First-principles data

[HSE06 hybrid DFT] rhombohedral magnesium hafnium oxide (Mg3Hf5O13) (R-3): theoretical band gap = 5.38 eV
[r2SCAN meta-GGA] triclinic MoAs2S (P-1): volume = 20.6 Å³/atom
[r2SCAN meta-GGA] hexagonal Zr3Ti3BSb2 (P-62m): density = 6.65 g/cm³, energy above competing phases = -7 meV/atom, cohesive energy = 5.42 eV/atom, states at Fermi level = 0.20 per eV per atom
[r²SCAN+rVV10] cubic In4As3P (P-43m): formation energy = -0.35 eV/atom
[r2SCAN meta-GGA] cubic yttrium copper vanadium oxide (YCu3V4O12) (Im-3), (111)-oriented surface: surface energy = 1.13 J/m2
[r2SCAN meta-GGA] tetragonal manganese cobalt antimonide (Mn2Co3Sb4) (P42/m): bulk modulus = 60 GPa
[DFT (PBEsol)] orthorhombic potassium copper silicide (KCu5Si3) (Cmcm), (010)-oriented surface: surface energy = 0.97 J/m2
[r2SCAN meta-GGA] tetragonal magnesium zinc sulfide (Mg15ZnS16) (P-42m): density-of-states mass of the electrons = 0.28 mₑ, density-of-states mass of the holes = 6.05 mₑ, electrons' least distance to the next band, among the states near their edge = 0.20 eV, electron mass in the lightest direction = 0.28 mₑ, electron mass in the heaviest direction = 0.28 mₑ, distance from the electrons' edge to the other spin's = 0.00 eV
[r2SCAN meta-GGA] monoclinic Tl2Ag7Zn16Al7Te32 (Cm): bulk modulus = 45 GPa
[HSE06+D3] SrSiAs2 (I-42d): magnetic moment = 0.00 μB/atom
[r2SCAN meta-GGA] triclinic CsPd14AgBS2 (P1): formation energy = -0.23 eV/atom
[HSE06 hybrid DFT] Mg2HfSn3I14 (P1): theoretical band gap = 2.33 eV
[r2SCAN meta-GGA] orthorhombic NaAgAu2Ti2O6 (Cmcm): formation energy = -1.98 eV/atom
[r2SCAN meta-GGA] RhBi2 (P31m), (0001) surface: surface energy = 0.19 J/m2
[r²SCAN+rVV10] monoclinic silver cadmium tin sulfide (Ag2CdSnS4) (Pm), (101)-oriented surface: surface energy = 0.43 J/m2
[r2SCAN meta-GGA] trigonal yttrium nickel antimonide (Y3NiSb3) (P3m1): magnetic moment = 0.00 μB/atom
[r²SCAN+U] beta′-MoO3(001) surface (remark: may be polar): surface energy = 1.75 J/m2
[r²SCAN+rVV10] Cs2NaAsO3 (P213) (remark: with most of the surface rearranged): mean surface energy of the equilibrium shape = 0.35 J/m², share of the equilibrium shape on its main form of face = 49 %, flatness of the equilibrium shape = 1, elongation of the equilibrium shape = 1, sphericity of the equilibrium shape = 0.94, formation energy of a 5 nm particle = -1.632 eV per atom
[r2SCAN meta-GGA] tetragonal intermetallic TaPd2Cu (P4/mmm): shear modulus = 70 GPa, Young's modulus = 188 GPa
[r2SCAN meta-GGA] monoclinic GeTeO5 (P21/c): density = 6.39 g/cm³, energy above competing phases = 109 meV/atom, cohesive energy = 4.11 eV/atom
[HSE06 hybrid DFT] hexagonal NaGeN (P63mc): theoretical band gap = 2.58 eV
[r²SCAN+U] monoclinic nickel cobalt manganese oxide (Ni8Co3Mn3O16) (C2/m): largest atomic moment = 4.17 μB, magnetisation = 0.47 T, lead of parallel spins over the best other order = -83 meV per magnetic atom
[r²SCAN+rVV10] rhombohedral thallium selenide (Tl2Se3) (R-3m): bulk modulus = 46 GPa
[r2SCAN meta-GGA] monoclinic thallium osmium oxide (Tl2OsO5) (P21/c): density = 7.85 g/cm³, energy above competing phases = 35 meV/atom, cohesive energy = 4.30 eV/atom